DFT results

Crystal  Symmetry  System  Theory  Remark  Result
C2TaTi  R-3m  -  r²SCAN  -  density of states within about 0.2 eV of the Fermi level 0.284 states/eV per atom; mean Fermi velocity 7.066 10⁵ m/s
N2NbTa  P-6m2  -  PBEsol  -  density of states within about 0.2 eV of the Fermi level 0.196 states/eV per atom; mean Fermi velocity 4.352 10⁵ m/s
ClIn3O4  P4/mmm  lattice parameters set to Y3O4Cl values  PBEsol  doubtful  density of states within about 0.2 eV of the Fermi level 0.029 states/eV per atom
NiAu  R-3m  -  optB88-vdW  -  density of states within about 0.2 eV of the Fermi level 1.254 states/eV per atom; mean Fermi velocity 2.903 10⁵ m/s; spin polarisation near the Fermi level -65.97 %; largest spin moment on one atom 0.415 μB
IrPd2Si4Ti  Pm  -  PW91  -  density of states within about 0.2 eV of the Fermi level 0.297 states/eV per atom
AlRh4Ti3  Im-3m  -  PBE  -  density of states within about 0.2 eV of the Fermi level 1.250 states/eV per atom
CHfN3Ti3  R3m  ε_biax = +1% in the (0001) plane  PBE  -  density of states within about 0.2 eV of the Fermi level 0.364 states/eV per atom; energy relative to the unstrained cell 3.265 meV/atom; mean in-plane stress, positive in tension 5.196 GPa
TiVO4  Cmmm  -2.4% biaxial strain in the (100) plane, other dimensions held  PBE  -  density of states within about 0.2 eV of the Fermi level 0.421 states/eV per atom; spin polarisation near the Fermi level 98.69 %; largest spin moment on one atom 1.051 μB